r²SCAN+rVV10 run on (0001) Al1 Se1 Si1 surface [R-3m], against: TiO2 finished: ionisation potential from a semi-local functional = 5.02 eV, semi-local DFT electron affinity (EA) = 3.63 eV